Simulation summary

BiGeSe4 (space group P3, no. 143) by r2SCAN+rVV10 => mean atomic volume 26.5 Å³/atom
CrSe2 (space group P-3m1) by r2SCAN+rVV10 => largest atomic magnetic moment 2.65 μB, μ_0M 0.44 T, abs((N_↑ − N_↓)/(N_↑ + N_↓)) at E_F 53 %, energetic preference for ferromagnetism over the lowest-lying alternative ordering 10 meV per magnetic atom